First-principles data

## Ba2ZnBi2 (space group #72), aluminum replacing zinc, in the growth regime where the defect forms most readily
r2SCAN+rVV10 with HSE06 band edges results
formation energy with Fermi level at valence band top (charge +1): 0.01 eV
formation energy with Fermi level at valence band top (charge 0): 0.54 eV

## barite-type BaCrO4(001) surface, top layer O, then O and Ba
r²SCAN results
filled surface states above valence top: 0.20 eV
tensile surface stress averaged over directions: 0.6 N/m

## Cu2CdSiTe2Se2 (space group #42), copper vacancy, in the growth regime where the defect forms most readily
r2SCAN+rVV10 with HSE06 band edges results
formation energy with Fermi level in mid gap: -0.04 eV

## Cd2GeSiAs4 (space group #82), carbon replacing arsenic
DD-RSH-CAM results
transition level above valence band (0/-1): 0.02 eV
transition level below conduction band (0/-1): 1.08 eV

## TlSbP2S6 (space group #4), nitrogen replacing sulfur, Wyckoff 2a (0.17, 0.41, 0.52), at the chemical potential limit that most favors the defect
r2SCAN+rVV10 with HSE06 band edges results
remark: further charges may be stable
formation energy with Fermi level at valence band top (charge +1): 1.51 eV
formation energy with Fermi level at valence band top (charge -1): 2.61 eV

## 2H-WS2 (space group #194), interstitial magnesium atom
r2SCAN+rVV10 with HSE06 band edges results
remark: further charges may be stable
transition level above valence band (+2/+1): 1.24 eV
transition level below conduction band (+2/+1): 0.34 eV
transition level above valence band (+1/0): 1.46 eV
transition level below conduction band (+1/0): 0.12 eV

## β-ThCl4, thorium self-interstitial
r2SCAN+rVV10 with HSE06 band edges results
remark: From another starting structure this defect rearranged the whole cell, so a lower form exists, its energies are upper limits, and its levels may be wrong
transition level above valence band (+4/+3): 2.47 eV
transition level below conduction band (+4/+3): 2.85 eV
transition level above valence band (+3/+2): 2.97 eV
transition level below conduction band (+3/+2): 2.34 eV
transition level above valence band (+2/+1): 3.82 eV
transition level below conduction band (+2/+1): 1.50 eV

## Na2Ge(OH)6 (space group #148)
HSE06 results
computed layer band gap: 5.87 eV

## HfO2 (space group Pca21), Si on Hf's site next to Y on Hf's site
HSE06 results
remark: shallow levels aren't counted
lowest stable charge: -3 e

## KSb2Se4(011) surface (space group #2), top layer Se, then Se and K
r2SCAN+rVV10 results
tensile surface stress averaged over directions: -0.1 N/m

## Bi2NiTiO6(11-20) surface (space group #146), top layer 2 O, then O, from the bulk band edges
r2SCAN+U results
electron affinity: 3.74 eV

## CuAu-I In0.5Al0.5As(112) surface, top layer As, then InAl, from the bulk band edges
HSE06 results
electron affinity: 3.87 eV

## α-Al2O3 (space group #167), oxygen vacancy, in the growth regime where the defect forms most readily
r2SCAN with HSE06 band edges results
formation energy with Fermi level in mid gap: 1.81 eV

## zinc-blende InP (space group #216), interstitial hydrogen atom paired with selenium replacing phosphorus
HSE06 results
remark: shallow levels aren't counted
highest stable charge: 2 e
lowest stable charge: 0 e

## Zn3BeSe4 (space group #121), zinc on the selenium site
DD-RSH-CAM results
transition level above valence band (-1/-2): 3.51 eV
transition level below conduction band (-1/-2): 0.09 eV

## Ag2SnSe3 (space group #44), silver vacancy
HSE06 results
transition level above valence band (0/-1): 0.08 eV
transition level below conduction band (0/-1): 0.03 eV

## Sr3(BO3)As(10-13) surface (space group #194), top layer a half layer of As, then SrO3, from the bulk band edges
r²SCAN results
ionization energy: 4.03 eV

## ReAl6 (space group Cmcm), (110) surface, ending in Al over 2 Al
r²SCAN results
tensile surface stress averaged over directions: 0.3 N/m

## La2MgGeO6(10-14) surface (space group #148), top layer O, then O and La2MgGeO2
r²SCAN results
computed gap at face: 3.85 eV

## MgZnSeS (space group #160), samarium replacing zinc, in the growth regime where the defect forms most readily
r2SCAN with HSE06 band edges results
remark: further charges may be stable
formation energy with Fermi level in mid gap: 1.29 eV

## Sr2PtSn2(20-1) surface (space group #12), top layer Sr, then Sr and Sn
r²SCAN results
tensile surface stress averaged over directions: 0.6 N/m

## ZnBeGe2N4 (space group I-4), Be on Ge's site, site 2b at 0 0 0.5, in equilibrium with the phases into which the crystal would decompose
r2SCAN with HSE06 band edges results
remark: further charges may be stable
formation energy with Fermi level at valence band top (charge -1): 4.65 eV
formation energy with Fermi level at valence band top (charge -2): 6.29 eV

## Zn3BeTe4 (space group I-42m), Fe on Zn's site, site 2a at 0 0 0
r2SCAN+rVV10 with HSE06 band edges results
transition level above valence band (+1/0): 0.26 eV
transition level below conduction band (+1/0): 2.52 eV
transition level above valence band (0/-1): 1.56 eV
transition level below conduction band (0/-1): 1.23 eV

## Ta4Rh5Sb5(312) surface (space group #82), top layer Sb (out of RhSb), then Ta2Rh3Sb (out of Ta4Rh4Sb4) and RhSb
r²SCAN results
work function: 4.28 eV

## LuSeI (space group #59)
HSE06 results
computed layer band gap: 3.16 eV

## ordered GaSb0.125As0.875 (space group #216)
r²SCAN results
formation energy: -0.41 eV per atom

## CH3NH3AsO2·H2O (space group P21), (101) surface, ending in H (out of HN) over O, half a plane of H, 2 H, O, 2 H, HN and C, from the bulk band edges
r2SCAN+rVV10 results
electron affinity: 0.49 eV

## BaNd2CoO5(013) surface (space group #71), top layer CoO, then O, from the bulk band edges
r2SCAN+U results
remark: 4f levels left out
electron affinity: 2.11 eV

## wurtzite ZnO (space group P63mc), N on O's site next to a vacancy of Zn
HSE06 results
remark: N_O–v_Zn can rearrange into a lower defect
binding energy (positive if they attract) (N_O(+1) + v_Zn(0) → N_O–v_Zn(+1)): 4.00 eV
binding energy (positive if they attract) (N_O(0) + v_Zn(-2) → N_O–v_Zn(-2)): 0.70 eV

## SrY2O4(100) surface (space group #63), top layer SrY2O4, then SrY2O4
r²SCAN results
outer atoms move out from slab middle (Sr): 0.07 Å
outer atoms move out from slab middle (Y): -0.19 Å

## Ca4Ta2O9 (space group #14), tantalum vacancy, 4e site (0.17, 0.51, 0.34)
r2SCAN with HSE06 band edges results
zero phonon line (electron capture at charge -4): 2.82 eV
relaxation energy (electron capture at charge -4): 0.98 eV
mean phonon energy (electron capture at charge -4): 54 meV
lower bound on the Huang Rhys factor (electron capture at charge -4): 18.2
classical barrier to nonradiative capture (electron capture at charge -4): 0.86 eV
emission peak if radiative (electron capture at charge -4): 1.84 eV

## BaTm2CoO5(100) surface (space group #62), top layer 2 O, then Tm
r2SCAN+U results
remark: 4f moments left out
moment within spheres of topmost atoms (Co): 2.46 μB